First-principles data

formula; case; method; remark; Al 2p3/2 core ionization energy (relative to the vacuum level of the surface with no adsorbate, calibrated using one experimental peak) [eV]
clean α-Al₂O₃(0001) surface; "surface Al atom (bonded to 3 O, and to N of the adsorbate; 0.3 Å above the adsorbate-free surface's top heavy atom) beside intact adsorbed pyridine, surface concentration Γ = 0.73 nm⁻²"; r2SCAN ΔSCF on r2SCAN+rVV10 geometries; its calibration, in a metal, may not carry over; 78.16